When Ru$_{\mathrm{Nb}}$ (7-fold site) in tetragonal Nb5 Se4 (I4/m, #87) (1/15 substitution) is calculated with r²SCAN, the near-Fermi-level density of states (DOS, window half-width ≈ 0.4 eV) is 0.550 states/eV per atom. We ran HSE on neutral V$_{\mathrm{N}}$ in orthorhombic N1 Sc1 Ti1 (Pnma, #62) (24-atom supercell) and found that its near-Fermi-level density of states (DOS, window half-width ≈ 0.4 eV) is 0.553 states/eV per atom. When orthorhombic P2 Sc3 (Pnma, #62) is calculated with HSE, the near-Fermi-level density of states (DOS, window half-width ≈ 0.4 eV) is 0.468 states/eV per atom. When monoclinic Co3 Si4 (C2/m, #12) is calculated with GGA-PBEsol, the near-Fermi-level density of states (DOS, window half-width ≈ 0.4 eV) is 0.748 states/eV per atom. When neutral In$_{\mathrm{i}}$ in tetragonal In8 Rh1 Sc2 (P4/mmm, #123) (33-atom supercell) is calculated with HSE, the near-Fermi-level density of states (DOS, window half-width ≈ 0.4 eV) is 0.351 states/eV per atom. We ran r²SCAN on a neutral Pd vacancy in BaPd2Al5 (Immm) (32-atom cell) and found that its near-Fermi-level density of states (DOS, window half-width ≈ 0.4 eV) is 0.341 states/eV per atom. We ran HISS on neutral Ta$_{\mathrm{W}}$ (site 1 of 3) in monoclinic Ta1 W5 (C2/m, #12) (36-atom supercell) and found that its near-Fermi-level density of states (DOS, window half-width ≈ 0.4 eV) is 0.275 states/eV per atom. We ran r²SCAN on trigonal Au2 Ga2 Mg1 Sr1 (P$\bar{3}$m1, #164) (remark: doubtful) and found that its near-Fermi-level density of states (DOS, window half-width ≈ 0.4 eV) is 0.367 states/eV per atom. When neutral V$_{\mathrm{Sr}}$ in tetragonal Ca1 Ga3 Pt4 Sr2 (P$\bar{4}$m2, #115) (30-atom supercell) is calculated with r²SCAN, the near-Fermi-level density of states (DOS, window half-width ≈ 0.4 eV) is 0.439 states/eV per atom. We ran r²SCAN on a neutral Ir vacancy (site 1 of 3) in YIr3 (C2/m) (36-atom cell) and found that its near-Fermi-level density of states (DOS, window half-width ≈ 0.4 eV) is 0.795 states/eV per atom. When Ti2CAs (P63/mmc) is calculated with OFR2, the near-Fermi-level density of states (DOS, window half-width ≈ 0.4 eV) is 0.556 states/eV per atom. When neutral V$_{\mathrm{Zn}}$ (site 1 of 2) in tetragonal Ge1 Rh4 Ti1 Zn2 (P4/mmm, #123) (32-atom supercell) is calculated with N12, the near-Fermi-level density of states (DOS, window half-width ≈ 0.4 eV) is 0.273 states/eV per atom. We ran r²SCAN on neutral V$_{\mathrm{Sr}}$ in tetragonal Co1 Si1 Sr1 (P4/nmm, #129) (24-atom supercell) and found that its near-Fermi-level density of states (DOS, window half-width ≈ 0.4 eV) is 0.579 states/eV per atom. We ran GGA-PBEsol on Mn$_{\mathrm{Ir}}$ in monoclinic Ca3 Ge4 Ir2 (C2/m, #12) (1/8 substitution) and found that its near-Fermi-level density of states (DOS, window half-width ≈ 0.4 eV) is 0.464 states/eV per atom, its DOS spin polarization near E$_F$ is -7.11 %, its total spin moment m$_s$ of the cell is 2.054 μ_B and its largest on-site spin moment is 2.242 μ_B. When P substituting for N (site 1 of 6) in Al3B4N6As (R3m) (16.7% P) is calculated with SCAN, the near-Fermi-level density of states (DOS, window half-width ≈ 0.4 eV) is 0.037 states/eV per atom. We ran r²SCAN+SOC on Ga$_{\mathrm{Zn}}$ in rhombohedral Ir3 Zn2 (R$\bar{3}$m, #166) (1/14 substitution) and found that its near-Fermi-level density of states (DOS, window half-width ≈ 0.4 eV) is 0.588 states/eV per atom.